hydroxylated wurtzite ZnO(0001), with 5.6 bridging OH per nm², surface Zn atom (bonded to 3 O, and to O of the adsorbate; 1.2 Å below the adsorbate-free surface's top heavy atom) beside reacted H2O2 (split into HO2 (on Zn) and H (on O)), coverage 0.92 per nm² by HSE06 ΔSCF on r2SCAN+rVV10 geometries (remark: the slab has an unscreened polarization field; the slab's own field lowers the top's lines by roughly 0.2 eV against the substrate's; its calibration, in a metal, may not carry over; other products may be lower) → Zn 2p3/2 core ionization energy (relative to the vacuum level of the surface with no adsorbate, calibrated using one experimental peak) 1024.23 eV